DFT results

monoclinic BaLaTeS (C2/m) / r2SCAN meta-GGA / mean density of states in a window of roughly ±0.4 eV centred on EF: 0.481 states/eV per atom / maximum zone-centre vibrational frequency of the computational cell: 205.2 cm^-1 / mixing energy relative to BaLaTe2 and BaLaS2 in the R-3m structure: 56.59 meV/atom
tetragonal WPt5 (P4/mmm) / HISS / mean density of states in a window of roughly ±0.4 eV centred on EF: 0.779 states/eV per atom
tetragonal Al2PN (P4/mmm) / GAM / mean density of states in a window of roughly ±0.4 eV centred on EF: 0.181 states/eV per atom
PbWO3 (Pm-3m) / r2SCAN meta-GGA / mean density of states in a window of roughly ±0.4 eV centred on EF: 0.408 states/eV per atom / maximum zone-centre vibrational frequency of the computational cell: 680.6 cm^-1